First-principles data

When N_{i} in monoclinic zirconia [#14] (total magnetic moment 0 μB for q = +3 and 1 μB for q = +2) is calculated with HSE06, the (2+/3+) CTL above the VBM is 1.20 eV and the (2+/3+) CTL below the CBM is 4.09 eV.
We ran HSE06 on amorphous indium gallium zinc oxide (In:Ga:Zn = 1:1:2 in atomic ratio) with interstitial oxygen (site hosting a peroxide anion at net defect charge 0, cation–O distances 1.89 and 1.97 Å (both Ga) for one atom, 2.10 Å (Zn) and 2.14 Å (In) for the other) (remark: a learned potential made the glass; not checked against measurements, and a related check on crystals missed; one site in one model; includes a lasting rearrangement of the glass) and found that its (2-/0) CTL above the VBM is 1.32 eV.